DFT results

When t-HfO2:Al (P42/nmc) with 6.25% Al on the cation sublattice and 1.56% charge-compensating V_O on the O sublattice (polar-phase (001) in-plane lattice, ε∥ = -3%, this phase in its lowest-energy epitaxial orientation, single quasirandom Hf30Al2O63 supercell) is calculated with HSE06 on r2SCAN+rVV10 geometries (remark: not checked against measurements; the tetragonal cell is distorted, and is tetragonal only on average), the calculated band gap (counting any defect levels) is 5.8 eV.